Formula	Method	Remark	Electronic reaction energy [eV]	Reaction free energy with each gas at 1 bar (200 °C) [eV]	Reaction free energy with each gas at 1 bar (300 °C) [eV]	Reaction free energy with each gas at 1 bar (400 °C) [eV]
reaction WO2Cl2(g) + H2O(g) → W(s) + 3/2 O2(g) + 2 HCl(g)	RPBE//rev-vdW-DF2	this method missed its lab check, putting depositions too far uphill	8.07	6.99	6.80	6.61